Simulation summary

Q: What does DFT (PBEsol) give for VW2C2N (Amm2) (on the lattice of NbW2C2N) (remark: doubtful)?
A: The ρ(300 K) is 24.3 μΩ·cm.

Task: estimate the r2SCAN meta-GGA result for PtRhCu6 (P4/mmm).
Answer: ρ(300 K) 7.4 μΩ·cm

Task: estimate the DFT (PBEsol) result for Lu2SeSi (R-3m).
Answer: ρ(300 K) 26.5 μΩ·cm

Task: estimate the r2SCAN meta-GGA result for Rh2ZnZr (Fm-3m) (on the lattice of TiRh2Zn).
Answer: ρ(300 K) 10.5 μΩ·cm